Ti7SnO16(021) surface (space group P21/m, no. 11); PET-MAD, on structures that it relaxed and DFT didn't (remark: on (021), with the saddle 0.41 eV below the gas); dissociative adsorption barrier of gas-phase H2O (MLIP, on MLIP-relaxed structures) 0.00 eV
Co4Al2CAs (space group P4mm), (001) surface; PET-MAD, on structures that it relaxed and DFT didn't (remark: on the Co2C side of (001), O next to Co, H to C); dissociative adsorption barrier of gas-phase H2O (MLIP, on MLIP-relaxed structures) 1.27 eV; MLIP activation barrier Ea for dissociation of adsorbed H2O at MLIP-optimized geometries 1.34 eV; transition-state energy for H2O dissociation (MLIP energies and geometries) 1.27 eV; dissociative adsorption energy of H2O with fragments on neighboring sites, relaxed and evaluated with a machine-learned potential 1.05 eV
Mg2Pt5(130) surface (space group Ibam, no. 72); PET-MAD, on structures that it relaxed and DFT didn't (remark: on (130), with the saddle 0.40 eV below the gas); dissociative adsorption barrier of gas-phase H2O (MLIP, on MLIP-relaxed structures) 0.00 eV
Zr3Mo2N6(0001) surface (space group P-6m2, no. 187); PET-MAD, on structures that it relaxed and DFT didn't (remark: on (0001), nearest to N); dissociative adsorption barrier of gas-phase H2O (MLIP, on MLIP-relaxed structures) 1.07 eV; MLIP activation barrier Ea for dissociation of adsorbed H2O at MLIP-optimized geometries 1.43 eV; transition-state energy for H2O dissociation (MLIP energies and geometries) 1.07 eV
Cu4Be(11-2) surface (space group P21/m, no. 11); PET-MAD, on structures that it relaxed and DFT didn't (remark: on (11−2), O next to Be, H to Cu); dissociative adsorption barrier of gas-phase H2O (MLIP, on MLIP-relaxed structures) 0.01 eV; MLIP activation barrier Ea for dissociation of adsorbed H2O at MLIP-optimized geometries 0.52 eV; transition-state energy for H2O dissociation (MLIP energies and geometries) 0.01 eV
In5Bi3O(001) surface (space group I4/mcm, no. 140); PET-MAD, on structures that it relaxed and DFT didn't (remark: on the In side of (001), with the saddle 0.28 eV below the gas); dissociative adsorption barrier of gas-phase H2O (MLIP, on MLIP-relaxed structures) 0.00 eV
Y2CdGa3Ge (space group P-3m1), (0001) surface; PET-MAD, on structures that it relaxed and DFT didn't (remark: on (0001), O next to Cd, H to Cd and Ge); dissociative adsorption barrier of gas-phase H2O (MLIP, on MLIP-relaxed structures) 0.73 eV; MLIP activation barrier Ea for dissociation of adsorbed H2O at MLIP-optimized geometries 1.22 eV; transition-state energy for H2O dissociation (MLIP energies and geometries) 0.73 eV
MgNiIr5CdB2 (space group P2/m), (100) surface; PET-MAD, on structures that it relaxed and DFT didn't (remark: on the NiIr2 side of (100), with the saddle 0.24 eV below the gas); dissociative adsorption barrier of gas-phase H2O (MLIP, on MLIP-relaxed structures) 0.00 eV